First-principles data

formula	system	functional	remark	transition level above valence band of amorphous ZrO2 (+2/0) [eV]
O interstitial near the amorphous ZrO2/amorphous Al2O3 interface	a-Al2O3, 2.7 Å from interface 1, neighbours 1 Al + 1 O at q = +2, 2 Al + 1 Zr at q = -2	r2SCAN meta-GGA	one site in one model; the same calculation in HSE06 missed its lab check	0.54